First-principles data

CdSiP<sub>2</sub> chalcopyrite, ε_[100] = +0.5%, uniaxial / DFT-LDA / elastic strain energy: 0.114 meV per atom / σ (uniaxial, tension positive): 0.401 GPa
Ga1 In1 O4 Zn1 (R3m), +1% biaxial strain parallel to (10-10) / DFT-LDA / elastic strain energy: 1.702 meV per atom / mean in-plane normal stress in the tension-positive convention: 2.532 GPa